orthorhombic O8Sn3Ti [Immm, no. 71], neutral point defect V_Ti, Ti-rich / r2SCAN meta-GGA / ΔEf 16.25 eV